We ran rVV10 on Sn2BiNbO6 [Pmm2] and found that its lowest optical phonon at the zone centre (negative if imaginary) is -167.3 cm⁻¹.
When Cd2AuAg [#225] (lattice parameters set to Mg2AuAg values) is calculated with PET-OMAD-S (machine-learned potential), the lowest optical phonon at the zone centre (negative if imaginary) is 96.30 cm⁻¹.